Simulation summary

TiHfCN in P4/mmm was studied in PBEsol, where its density of states within about 0.2 eV of the Fermi level equals 0.310 states/eV per atom and its mean Fermi velocity equals 6.456 10⁵ m/s.

The (111) surface of AuGa2 in Fm-3m (3.5 Å film) was studied in r2SCAN, where its density of states within about 0.2 eV of the Fermi level equals 0.357 states/eV per atom.

The (110) surface plane of rocksalt TaC in Fm-3m (9.4 Å film) was studied in PBE, where its density of states within about 0.2 eV of the Fermi level equals 0.366 states/eV per atom.

A (111) film of CeAl3 (about 10 Å thick, with Y for the outermost Ce) was studied in PBEsol, where its density of states within about 0.2 eV of the Fermi level equals 1.094 states/eV per atom.

Within WC, the (010) surface plane of TiW in Cmmm (4.5 Å film) is found to have a density of states within about 0.2 eV of the Fermi level of 1.661 states/eV per atom.

The (100) surface of LaRuSi3 in I4mm (6.4 Å film) was studied in r2SCAN, where its density of states within about 0.2 eV of the Fermi level equals 0.475 states/eV per atom.

The (11-20) surface of NiAl in R-3m (5.4 Å film) was studied in PBEsol, where its density of states within about 0.2 eV of the Fermi level equals 0.594 states/eV per atom.

The (0001) surface plane of C40 NbSi2 in P6222 (8.8 Å film) was studied in PBEsol, where its density of states within about 0.2 eV of the Fermi level equals 0.766 states/eV per atom.

Within rSCAN, a sheet of 1T-TiSe2 in P-3m1 (4 layers) is found to have a density of states within about 0.2 eV of the Fermi level of 0.236 states/eV per atom.

The (110) surface plane of Ta2W2Mo in I4mm (4.6 Å film) was studied in PBE, where its density of states within about 0.2 eV of the Fermi level equals 1.419 states/eV per atom.

The (11-20) surface plane of TiCu in P-6m2 (7.9 Å film) was studied in PBE, where its density of states within about 0.2 eV of the Fermi level equals 1.183 states/eV per atom.

The (010) surface plane of SnIn in C2/m (11.8 Å film) was studied in PBE (remark: doubtful), where its density of states within about 0.2 eV of the Fermi level equals 0.449 states/eV per atom.

Within PBEsol, PtAg3Cu4 in R3m is found to have a density of states within about 0.2 eV of the Fermi level of 0.303 states/eV per atom.

The (010) surface of TiGeSi in Fdd2 (6.4 Å film) was studied in LDA, where its density of states within about 0.2 eV of the Fermi level equals 0.971 states/eV per atom.

Within LDA, the (001) surface plane of delta-TiN (10.5 Å film) is found to have a density of states within about 0.2 eV of the Fermi level of 0.406 states/eV per atom.

The (110) surface plane of WP in I41md (6.8 Å film) was studied in WC, where its density of states within about 0.2 eV of the Fermi level equals 0.740 states/eV per atom.